Computed values

compound	functional	remark	shortest bond from adsorbate Si to surface Si [Å]	d(Si_ads–Mo_surf), shortest [Å]	d(H_ads–Mo_surf), shortest [Å]	d(H_ads–Si_surf), shortest [Å]	longest Si-H bond length in the adsorbate [Å]	r(Si–Si) within the adsorbate [Å]
SiH2SiH2 adsorbed on Si-terminated hexagonal MoSi2(10-11)	rev-vdW-DF2	some starts fell apart, so it may be short-lived	2.35	2.54	1.82	1.65	1.72	2.33